First-principles data

transition-state theory on r²SCAN+rVV10 gives the reaction Si(nPr)(OMe)3 → SiC5H13O2* + CH2O* + H* (in which further bonds part too; Si(nPr)(OMe)3 = trimethoxy(propyl)silane) on bare (110) face of molybdenum (1.12 nm² surface unit cell, gas-phase pressure of 10 Pa) (remark: this method missed its lab check on sticking probabilities; the adsorbed molecule has a nearly broken bond; with estimated vibrations) an activation energy of the reaction from the adsorbed state, from the local Arrhenius slope at 250 °C of 0.35 eV, a log10(ν / s⁻¹) of the reaction out of the adsorbed state at 250 °C of 13.3 and a log k (base 10, k in s⁻¹) for the surface reaction from the adsorbed state at 250 °C of 9.9. r²SCAN+rVV10 gives polar orthorhombic (Pca21) HfO2 with La on 6.25% of the cation sites and compensating vacancies on 1.56% of the O sites, with the dopants filling adjacent cation planes in turn, normal to the polar phase's c axis (stress-free, Hf30La2O63 cell, uniform polarization reversal with oxygen crossing the cation planes, through Pbcm) (remark: this method missed its lab check; real films switch at far lower fields) an E_c,int from the path's maximum slope, forward direction of 16.3 MV/cm and an E_c,int from the path's maximum slope, backward direction of 16.3 MV/cm.